With PBE+D3(BJ), we obtain for CuSn$_{3}$O$_{4}$ (Pmm2, no. 25) an atomic volume of 17.2 Å3/atom.
Calculations on TaSbSe5 (I4mm) with r2SCAN yield a density of states N(E) averaged over approximately E$_{F}$ ± 0.2 eV of 0.447 states/eV per atom.
When CdS (greenockite, P63mc) at ambient pressure is measured, the refractive index is 2.506 (at 589 nm). When CdS (wurtzite, P63mc) at ambient pressure is measured, the electronic permittivity is 5.4. With PBEsol, we obtain for wurtzite CdS (P63mc) (at 1 GPa) (remark: doubtful) a mean electronic dielectric constant ε$_{∞}$ of 6.269 and a static refractive index n(0) averaged over directions of 2.504.
Calculations on Cd$_{4}$Se$_{3}$Te (Pmm2, no. 25) (fixed Hg$_{4}$Se$_{3}$Te cell) with LDA yield a G$_{Hill}$ of 16.47 GPa, a VRH Young's modulus of 44.37 GPa, a Voigt-Reuss-Hill Poisson ratio ν$_{VRH}$ of 0.347, a polycrystalline longitudinal sound velocity of 3.503 km/s and a transverse wave speed c$_{T}$ in a polycrystalline solid of 1.696 km/s.